Computed values

ScNi2 (Fd-3m), r2SCAN-relaxed structure
functional: LAK + Boltzmann transport with a constant relaxation time
remark: the same calculation in r2SCAN missed its lab check on Hall coefficients for a constant mean free path
ordinary weak-field Hall coefficient at 295 K (negative if electron-like): 3.19 ×10⁻¹⁰ m³/C

YPtSi (Pnma), r²SCAN geometry, b < a < c setting
functional: HSE06 + Boltzmann transport with a constant mean free path
remark: the same calculation in r2SCAN missed its lab check; a component's sign depends on the scattering that is assumed; so anisotropic that a polycrystal's value can lie far from the mean
ordinary weak-field Hall coefficient at 295 K (negative if electron-like) (field along a): 4.76 ×10⁻¹⁰ m³/C
ordinary weak-field Hall coefficient at 295 K (negative if electron-like) (field along b): -0.971 ×10⁻¹⁰ m³/C
ordinary weak-field Hall coefficient at 295 K (negative if electron-like) (field along c): 3.39 ×10⁻¹⁰ m³/C
ordinary weak-field Hall coefficient at 295 K (negative if electron-like) (averaged over directions): 2.39 ×10⁻¹⁰ m³/C

CaPd2Al3 (P6/mmm), r2SCAN-relaxed structure
functional: LAK + Boltzmann transport with a constant relaxation time
remark: the same calculation in r2SCAN missed its lab check on Hall coefficients for a constant mean free path; a component's sign depends on the scattering that is assumed
ordinary weak-field Hall coefficient at 295 K (negative if electron-like) (field along a): -0.250 ×10⁻¹⁰ m³/C
ordinary weak-field Hall coefficient at 295 K (negative if electron-like) (field along c): -2.25 ×10⁻¹⁰ m³/C
ordinary weak-field Hall coefficient at 295 K (negative if electron-like) (averaged over directions): -0.916 ×10⁻¹⁰ m³/C

HfBi2 (Pnnm), r²SCAN meta-GGA geometry, axes labelled b, a, c from longest to shortest
functional: HSE06 + Boltzmann transport with a constant relaxation time
remark: the same calculation in r2SCAN missed its lab check on Hall coefficients for a constant mean free path; without dispersion, so weakly bound layers or chains may lie too far apart; the mean Hall coefficient's sign depends on the scattering that is assumed; so anisotropic that a polycrystal's value can lie far from the mean
ordinary weak-field Hall coefficient at 295 K (negative if electron-like) (field along a): 11.3 ×10⁻¹⁰ m³/C
ordinary weak-field Hall coefficient at 295 K (negative if electron-like) (field along b): 0.873 ×10⁻¹⁰ m³/C
ordinary weak-field Hall coefficient at 295 K (negative if electron-like) (field along c): -6.33 ×10⁻¹⁰ m³/C
ordinary weak-field Hall coefficient at 295 K (negative if electron-like) (averaged over directions): 1.95 ×10⁻¹⁰ m³/C

Nb5Ga4 (P63/mcm), r2SCAN structure
functional: PBEsol + Boltzmann transport with a constant relaxation time
remark: the same calculation in r2SCAN missed its lab check on Hall coefficients for a constant mean free path; the mean Hall coefficient's sign depends on the scattering that is assumed
ordinary weak-field Hall coefficient at 295 K (negative if electron-like) (field along a): 0.824 ×10⁻¹⁰ m³/C
ordinary weak-field Hall coefficient at 295 K (negative if electron-like) (field along c): -9.39 ×10⁻¹⁰ m³/C
ordinary weak-field Hall coefficient at 295 K (negative if electron-like) (averaged over directions): -2.58 ×10⁻¹⁰ m³/C

Hf2Pd (I4/mmm), r2SCAN-relaxed structure
functional: r²SCAN + SOC + Boltzmann transport with a constant relaxation time
remark: the same calculation in r2SCAN missed its lab check on Hall coefficients for a constant mean free path
ordinary weak-field Hall coefficient at 295 K (negative if electron-like) (field along a): 1.92 ×10⁻¹⁰ m³/C
ordinary weak-field Hall coefficient at 295 K (negative if electron-like) (field along c): -2.07 ×10⁻¹⁰ m³/C
ordinary weak-field Hall coefficient at 295 K (negative if electron-like) (averaged over directions): 0.591 ×10⁻¹⁰ m³/C

LiGe (I4_1/amd), r2SCAN-relaxed structure
functional: PBEsol + Boltzmann transport with a constant relaxation time
remark: the same calculation in r2SCAN missed its lab check on Hall coefficients for a constant mean free path
ordinary weak-field Hall coefficient at 295 K (negative if electron-like) (field along a): 7.95 ×10⁻¹⁰ m³/C
ordinary weak-field Hall coefficient at 295 K (negative if electron-like) (field along c): 3.09 ×10⁻¹⁰ m³/C
ordinary weak-field Hall coefficient at 295 K (negative if electron-like) (averaged over directions): 6.33 ×10⁻¹⁰ m³/C

Sr3Rh8B6 (Fmmm), r2SCAN-relaxed structure, a < b < c
functional: PBEsol + Boltzmann transport with a constant mean free path
remark: the same calculation in r2SCAN missed its lab check
ordinary weak-field Hall coefficient at 295 K (negative if electron-like) (field along a): 5.33 ×10⁻¹⁰ m³/C
ordinary weak-field Hall coefficient at 295 K (negative if electron-like) (field along b): 2.08 ×10⁻¹⁰ m³/C
ordinary weak-field Hall coefficient at 295 K (negative if electron-like) (field along c): 4.43 ×10⁻¹⁰ m³/C
ordinary weak-field Hall coefficient at 295 K (negative if electron-like) (averaged over directions): 3.95 ×10⁻¹⁰ m³/C

HgTaS2 (R-3m), r2SCAN-relaxed structure
functional: r²SCAN + Boltzmann transport with a constant mean free path
remark: this method missed its lab check; without dispersion, so weakly bound layers or chains may lie too far apart; the lattice has imaginary phonons at 295 K in one or more functionals; so anisotropic that a polycrystal's value can lie far from the mean
ordinary weak-field Hall coefficient at 295 K (negative if electron-like) (field along a): -2.23 ×10⁻¹⁰ m³/C
ordinary weak-field Hall coefficient at 295 K (negative if electron-like) (field along c): -3.65 ×10⁻¹⁰ m³/C
ordinary weak-field Hall coefficient at 295 K (negative if electron-like) (averaged over directions): -2.70 ×10⁻¹⁰ m³/C

Nb2PdS6 (C2/m), r2SCAN-optimized geometry with lattice parameters b < c < a
functional: r²SCAN + SOC + Boltzmann transport with a constant relaxation time
remark: the same calculation in r2SCAN missed its lab check on Hall coefficients for a constant mean free path; without dispersion, so weakly bound layers or chains may lie too far apart; it has a gap, or nearly one, in some functional, so may be no metal; the mean Hall coefficient's sign depends on the scattering that is assumed; so anisotropic that a polycrystal's value can lie far from the mean; numerically unsure, as it hardly conducts in one direction
ordinary weak-field Hall coefficient at 295 K (negative if electron-like) (averaged over directions): 35.5 ×10⁻¹⁰ m³/C

HfOsP (P-62m), r2SCAN structure
functional: r²SCAN + SOC + Boltzmann transport with a constant mean free path
remark: the same calculation in r2SCAN missed its lab check; a component's sign depends on the scattering that is assumed; so anisotropic that a polycrystal's value can lie far from the mean
ordinary weak-field Hall coefficient at 295 K (negative if electron-like) (field along a): -0.789 ×10⁻¹⁰ m³/C
ordinary weak-field Hall coefficient at 295 K (negative if electron-like) (field along c): 11.1 ×10⁻¹⁰ m³/C
ordinary weak-field Hall coefficient at 295 K (negative if electron-like) (averaged over directions): 3.17 ×10⁻¹⁰ m³/C

I (Immm), r2SCAN structure, axes a < b < c
functional: r²SCAN + Boltzmann transport with a constant relaxation time
remark: this method missed its lab check on Hall coefficients for a constant mean free path; without dispersion, so weakly bound layers or chains may lie too far apart; the lattice has imaginary phonons at 295 K in one or more functionals; a component's sign depends on the scattering that is assumed; so anisotropic that a polycrystal's value can lie far from the mean; numerically unsure, as it hardly conducts in one direction
ordinary weak-field Hall coefficient at 295 K (negative if electron-like) (field along a): 6.47 ×10⁻¹⁰ m³/C
ordinary weak-field Hall coefficient at 295 K (negative if electron-like) (field along b): -0.396 ×10⁻¹⁰ m³/C
ordinary weak-field Hall coefficient at 295 K (negative if electron-like) (field along c): 0.759 ×10⁻¹⁰ m³/C
ordinary weak-field Hall coefficient at 295 K (negative if electron-like) (averaged over directions): 2.28 ×10⁻¹⁰ m³/C

CaPtSb (Pnma), r²SCAN geometry, b < a < c setting
functional: r²SCAN + SOC + Boltzmann transport with a constant relaxation time
remark: the same calculation in r2SCAN missed its lab check on Hall coefficients for a constant mean free path; a component's sign depends on the scattering that is assumed; so anisotropic that a polycrystal's value can lie far from the mean
ordinary weak-field Hall coefficient at 295 K (negative if electron-like) (field along a): 8.28 ×10⁻¹⁰ m³/C
ordinary weak-field Hall coefficient at 295 K (negative if electron-like) (field along b): 1.27 ×10⁻¹⁰ m³/C
ordinary weak-field Hall coefficient at 295 K (negative if electron-like) (field along c): 4.28 ×10⁻¹⁰ m³/C
ordinary weak-field Hall coefficient at 295 K (negative if electron-like) (averaged over directions): 4.61 ×10⁻¹⁰ m³/C

Ir3Sn7 (Im-3m), r2SCAN-relaxed structure
functional: r²SCAN + Boltzmann transport with a constant mean free path
remark: this method missed its lab check
ordinary weak-field Hall coefficient at 295 K (negative if electron-like): 171 ×10⁻¹⁰ m³/C

LuNiB4 (Pbam), r²SCAN meta-GGA geometry, axes labelled b, a, c from longest to shortest
functional: r²SCAN + SOC + Boltzmann transport with a constant mean free path
remark: the same calculation in r2SCAN missed its lab check; the mean Hall coefficient's sign depends on the scattering that is assumed; so anisotropic that a polycrystal's value can lie far from the mean
ordinary weak-field Hall coefficient at 295 K (negative if electron-like) (field along a): -3.20 ×10⁻¹⁰ m³/C
ordinary weak-field Hall coefficient at 295 K (negative if electron-like) (field along b): -3.23 ×10⁻¹⁰ m³/C
ordinary weak-field Hall coefficient at 295 K (negative if electron-like) (field along c): 4.16 ×10⁻¹⁰ m³/C
ordinary weak-field Hall coefficient at 295 K (negative if electron-like) (averaged over directions): -0.755 ×10⁻¹⁰ m³/C

BiPd2O4 (P-1), r2SCAN-relaxed structure, a < b < c
functional: r²SCAN + Boltzmann transport with a constant mean free path
remark: this method missed its lab check; it has a gap, or nearly one, in some functional, so may be no metal; a component's sign depends on the scattering that is assumed; so anisotropic that a polycrystal's value can lie far from the mean
ordinary weak-field Hall coefficient at 295 K (negative if electron-like) (averaged over directions): -25.4 ×10⁻¹⁰ m³/C